Computed values

When the (Zn_Ga + Cd_Ga) complex in wurtzite gallium(III) nitride [No. 186] (charge 0, spin 1, about C1 symmetry, nucleus: Ga with 4 N at 1.94 to 1.95 Å, 4.77 Å from the atom with the most spin) is calculated with HSE06 hybrid DFT, the e²qQ/h for ⁶⁹Ga is 11.2 MHz, the EFG asymmetry parameter η is 0.08, the net spin within the atom's Voronoi cell is -0.006 electrons, the spin-up minus spin-down s occupation in the atom's PAW sphere is -0.004 electrons, the p contribution to the site's PAW-sphere spin magnetisation is -0.008 electrons and the d-orbital spin population in the atom's PAW sphere is 0.007 electrons.